Calculated properties

Calculations on CdSn$_5$Te$_6$ (space group C2/m, #12) with DFT (r2SCAN) yield a shortest distance from Sn to its first shell of neighbours of 3.156 Å and a longest distance from Sn to its first shell of neighbours of 3.224 Å. With DFT (r2SCAN), we obtain for Pb3ZrTiSnO9 (space group Cm) a shortest distance from Sn to its first shell of neighbours of 2.009 Å and a longest distance from Sn to its first shell of neighbours of 2.110 Å. Calculations on Zn$_4$Sn$_3$SiP$_8$ (space group C2, #5) with hybrid DFT (HSE06) yield a shortest distance from Sn to its first shell of neighbours of 2.483 Å and a longest distance from Sn to its first shell of neighbours of 2.528 Å. With r2SCAN+rVV10, we obtain for HfSnPt$_2$Se$_8$ (space group P2/m, #10) a shortest distance from Sn to its first shell of neighbours of 2.649 Å and a longest distance from Sn to its first shell of neighbours of 2.699 Å. With r2SCAN+D3(BJ), we obtain for TiSnS2Se2 (space group Cm) a shortest distance from Sn to its first shell of neighbours of 2.568 Å and a longest distance from Sn to its first shell of neighbours of 2.694 Å. Calculations on Sn3Bi2Se3Te3 (space group C2/m) with DFT (r2SCAN) yield a shortest distance from Sn to its first shell of neighbours of 2.889 Å and a longest distance from Sn to its first shell of neighbours of 3.166 Å. Calculations on HfZrSn$_2$S$_8$ (space group C2/m, #12) with DFT (r2SCAN) yield a shortest distance from Sn to its first shell of neighbours of 2.558 Å and a longest distance from Sn to its first shell of neighbours of 2.621 Å. With DFT (r2SCAN), we obtain for Cu$_4$SnGeTe$_6$ (space group Cm, #8) a shortest distance from Sn to its first shell of neighbours of 2.766 Å and a longest distance from Sn to its first shell of neighbours of 2.861 Å.